1. LuSiO [R-3m]: TM (remark: doubtful) electron effective mass 0.27 m₀
2. CdAt₂ [R3̄m, #166]: r2SCAN+rVV10+SOC electron effective mass 0.11 m₀
3. C16H8N2 [P-1], at 1 GPa: r2SCAN+D3(BJ) (remark: doubtful: the cell isn't fully relaxed) electron effective mass 1.87 m₀
4. alpha-PbO [P4/nmm], +2% uniaxial strain along [100]: r2SCAN+rVV10 electron effective mass 0.32 m₀
5. CsSbTe2 [R3m], +2.4% shear strain between [0001] and [11-20]: TASK electron effective mass 0.20 m₀
6. C₁₄H₁₀N₄O₄ [P1̄, #2], 1 GPa: r2SCAN+D3(BJ) electron effective mass 3.16 m₀
7. CsPbBr3 [P4/mbm], -1% uniaxial strain along [001]: LDA electron effective mass 0.22 m₀
8. CsCaBiBr6 [P-31m]: PBEsol electron effective mass 1.02 m₀
9. ordered Mg₀.₂₅Cd₀.₅Hg₀.₂₅S [P3m1, #156]: PBEsol electron effective mass 0.11 m₀
10. ordered In₀.₆₂₅Ga₀.₃₇₅Te [P3m1, #156]: PBEsol (remark: doubtful: the gap is so narrow that the bands may be inverted) electron effective mass 0.07 m₀
11. Al2Se5 [C2/m]: TASK electron effective mass 0.39 m₀
12. SnZnGe2O6 [R3], R3 order with 29% unlike pairs: r2SCAN electron effective mass 0.59 m₀
13. ordered Cd₀.₂₅Zn₀.₇₅S₀.₅Te₀.₅ [R3m, #160]: r2SCAN (remark: doubtful: the gap is so narrow that the bands may be inverted) electron effective mass 0.12 m₀
14. lanthanum lutetium oxide [Imma, #74]: r2SCAN electron effective mass 0.98 m₀
15. Na₃Cu₃As₂Se₂S₆ [P1, #1]: PBEsol electron effective mass 0.22 m₀
16. C₂N₂Te [Cmce, #64], 4.5 GPa: r2SCAN+D3(BJ) electron effective mass 0.77 m₀
17. FeSbSe [P2₁/c, #14], biaxially strained by +2.4% in the (001) plane, cell otherwise fixed: PBEsol electron effective mass 0.79 m₀
18. MnZn₃Te₂Se₂ [Cmm2, #35]: r2SCAN (remark: not the ground state) electron effective mass 0.16 m₀
19. orthorhombic-I zirconia, +3% [010]/[001] shear strain: r2SCAN electron effective mass 1.42 m₀
20. C7H16F3NO3S [P-1], at 0.5 GPa: r2SCAN+rVV10 electron effective mass 1.09 m₀
21. GeCO₄ [I4̄, #82]: PBEsol electron effective mass 0.64 m₀
22. B₄BiAsSb₂ [Amm2, #38]: vdW-DF2 (remark: doubtful: the gap is so narrow that the bands may be inverted) electron effective mass 0.18 m₀
23. ZnTe [P6422], -2.4% biaxial strain in the (11-20) plane: WC electron effective mass 0.06 m₀ [experiment: unstrained ZnTe (cubic, F-43m): electron mass = 0.122 m_e]
24. Cd₂GeTe₄ [I4̄2m, #121]: HSE06 (remark: doubtful) electron effective mass 0.19 m₀